Simulation summary

With r2SCAN+rVV10, we obtain for an ultrathin sheet of NbW2S4Te2 [Cm, monoclinic] (2 layers thick) a calculated band gap of 0.0 eV. With PBEsol+U, we obtain for BaPtO3 [P63mc] a calculated band gap of 1.9 eV.